DFT results

single indium adatom on a bare GaN(10-10) surface / transition-state theory on HSE06//r²SCAN+rVV10 (remark: the same calculation in r2SCAN+rVV10 missed its lab check on barriers; the prefactor is assumed, and may be tenfold off) / site-to-site jump frequency per path along the second-easiest direction at 25 °C: 0.035 s⁻¹ / site-to-site jump frequency per path along the second-easiest direction at 100 °C: 32 s⁻¹ / site-to-site jump frequency per path along the second-easiest direction at 250 °C: 82000 s⁻¹ / site-to-site jump frequency per path along the second-easiest direction at 400 °C: 6.8e+06 s⁻¹
single chlorine adatom on a bare InAs(110) surface / transition-state theory on rev-vdW-DF2 with r²SCAN+rVV10's prefactor (remark: the same calculation in r2SCAN+rVV10 missed its lab check on barriers) / site-to-site jump frequency per path along the second-easiest direction at 25 °C: 0.00060 s⁻¹ / site-to-site jump frequency per path along the second-easiest direction at 100 °C: 0.88 s⁻¹ / site-to-site jump frequency per path along the second-easiest direction at 250 °C: 3600 s⁻¹ / site-to-site jump frequency per path along the second-easiest direction at 400 °C: 360000 s⁻¹
one adsorbed Sb atom on an Ru(10-10) substrate / transition-state theory on RPBE with PBEsol's prefactor (remark: the same calculation in r2SCAN+rVV10 missed its lab check on barriers; the program warned about an electronic state; the slab's magnetism may be an artefact) / site-to-site jump frequency per path along the second-easiest direction at 25 °C: 1.3e-05 s⁻¹ / site-to-site jump frequency per path along the second-easiest direction at 100 °C: 0.036 s⁻¹ / site-to-site jump frequency per path along the second-easiest direction at 250 °C: 320 s⁻¹ / site-to-site jump frequency per path along the second-easiest direction at 400 °C: 48000 s⁻¹
single Na adatom on Si(100)-(2×1), with one OH and one H on each dimer, and every OH on the same side of the row / transition-state theory on HSE06//r²SCAN+rVV10 with r²SCAN+rVV10's prefactor (remark: the same calculation in r2SCAN+rVV10 missed its lab check on barriers; may depend on the cell and k-mesh) / site-to-site jump frequency per path along the second-easiest direction at 25 °C: 0.022 s⁻¹ / site-to-site jump frequency per path along the second-easiest direction at 100 °C: 15 s⁻¹ / site-to-site jump frequency per path along the second-easiest direction at 250 °C: 25000 s⁻¹ / site-to-site jump frequency per path along the second-easiest direction at 400 °C: 1.5e+06 s⁻¹
one adsorbed Sb atom on an Rh(110) substrate / transition-state theory on r²SCAN+rVV10 with PBEsol's prefactor (remark: this method missed its lab check on barriers; the slab's magnetism may be an artefact) / site-to-site jump frequency per path along the second-easiest direction at 25 °C: 8.7e-13 s⁻¹ / site-to-site jump frequency per path along the second-easiest direction at 100 °C: 6.7e-08 s⁻¹ / site-to-site jump frequency per path along the second-easiest direction at 250 °C: 0.025 s⁻¹ / site-to-site jump frequency per path along the second-easiest direction at 400 °C: 31 s⁻¹